Formula; System; Method; Lowest optical phonon at the zone centre (negative if imaginary) [cm⁻¹]
InN (indium nitride); uniaxial strain ∥ [1-100]: +0.75%; GGA-PBEsol; 83.87